Simulation summary

Formula, Symmetry, Case, Method, Average volume per atom [Å³ per atom]
TiTaCo3Al3, "R-3m, No. 166", -, MACE-MPA-0 (machine-learned potential), 14
LaSi2TaO8, I-4m2, -, SevenNet-0+D3(BJ) (machine-learned potential), 12
Pb2STe, "R-3m, No. 166", -, PBE, 31
Ti4C3N, Pm-3m, -, PBE, 10
TcO2, "P42/mnm, No. 136", -, optB86b-vdW, 11
B2PN, "P-4m2, No. 115", -2.4% biaxial strain parallel to (001), PET-OMat-S (machine-learned potential), 8
InGa3N4, "Cm, No. 8", -1.5% biaxial strain parallel to (100), PBEsol, 12
InGa2AlO6, "R3, No. 146", uniaxially strained by -0.75% along [1-100], LDA, 10